Computed values

When CaNa2S2 (space group P-3m1) is calculated with HSE06+BSE, the real part of the complex refractive index at 589 nm with excitonic effects is 2.284.
When Sc2InGaO6 (space group #164) (under 6 GPa) is calculated with G0W0+BSE, the real part of the complex refractive index at 589 nm with excitonic effects is 2.143.
When γ-tellurium dioxide (strained +3% in shear between [010] and [001]) is calculated with HSE06+BSE, the real part of the complex refractive index at 589 nm with excitonic effects is 2.415. Measurements on unstrained TeO2 (P41212) find a refractive index of 2.27 (at 633 nm).
We ran HSE06+BSE on aluminum tetraoxycarbide (space group #36) (+2.25% uniaxial deformation along [001], cell otherwise fixed) and found that its real part of the complex refractive index at 589 nm with excitonic effects is 1.915. When unstrained Al4CO4 (orthorhombic) is measured, the refractive index is 1.985 (at 589 nm, least principal value).